When rhombohedral CdZn₄Se₅ (R3m, rhombohedral) is calculated with r2SCAN + SOC, the intrinsic σ/τ along the a axis at 900 K is 0.0015 ×10¹⁸ per Ω m s and the relaxation-time-normalized electrical conductivity of the undoped crystal parallel to the c axis at 900 K is 0.0013 ×10¹⁸ per Ω m s. We ran DFT (r2SCAN) on orthorhombic YAlO₃ (Pmc2₁, orthorhombic) and found that its largest longitudinal piezoelectric stress constant is 2.64 C/m², its maximum longitudinal piezoelectric strain constant is 21.7 pC/N, its max. shear d coefficient is 31.5 pC/N, its absolute value of the hydrostatic piezoelectric modulus dh is 19.5 pC/N, its maximum g33 over all directions is 104 mV m/N and its largest squared thickness coupling factor is 18.4 %. We ran DFT (r2SCAN) on cubic HfFeIrAl (F4̄3m, cubic) and found that its root-mean-square displacement of Hf along one axis at 0 K is 0.026 Å, its root-mean-square displacement of Fe along one axis at 0 K is 0.038 Å, its root-mean-square displacement of Ir along one axis at 0 K is 0.026 Å and its root-mean-square displacement of Al along one axis at 0 K is 0.047 Å. We ran DFT (r2SCAN) on orthorhombic Sr₂Rh₅B₄ (Fmmm, orthorhombic) and found that its average second-order on-site IFC of Sr atoms is 95 N/m, its average second-order on-site IFC of Rh atoms is 220 N/m and its average second-order on-site IFC of B atoms is 145 N/m. We ran r2SCAN+rVV10 on monoclinic Sr₂Ca₃As₄ (P2₁/c, monoclinic) (at 300 K) and found that its phonon thermal conductivity in the a direction inside one 100 nm grain is 1.2 W/m-K, its phonon thermal conductivity in the b direction inside one 100 nm grain is 1.2 W/m-K and its lattice thermal conductivity κL of an individual 100 nm crystallite along the c axis is 1.3 W/m-K. When tetragonal MgCdSn₂P₄ (I4̄, tetragonal) is calculated with DFT (r2SCAN), the Kurtz–Perry effective second-harmonic generation coefficient dKP is 65.0 pm/V, the max. d_SHG (all polarizations parallel) is 88.8 pm/V and the nonlinear optical Miller delta δM is 0.119 pm/V. We ran DFT (r2SCAN) on Na3VOS3 (Cmc21) (at 300 K) and found that its phonon thermal conductivity in the a direction inside one 100 nm grain is 1.0 W/m-K, its phonon thermal conductivity in the b direction inside one 100 nm grain is 0.88 W/m-K and its lattice thermal conductivity κL of an individual 100 nm crystallite along the c axis is 1.3 W/m-K. When La4N2Te2S (C2/m) is calculated with r2SCAN+rVV10, the average second-order on-site IFC of La atoms is 147 N/m, the average second-order on-site IFC of N atoms is 144 N/m, the average second-order on-site IFC of Te atoms is 64 N/m and the average second-order on-site IFC of S atoms is 94 N/m.